DFT results

Formula & Space group & Method & Electronic DOS in a window of about ±0.4 eV centered on the Fermi energy [states/eV per atom] \\
\hline
La4InSnGe4 & P4/m & PBEsol & 0.455 \\
AuCu4Si & C2/m & HSE06 & 0.280 \\
Ta2W2Mo3P7 & P3m1 & LDA & 0.358 \\
Ag8In3 & C2/m & BEEF-vdW & 0.278 \\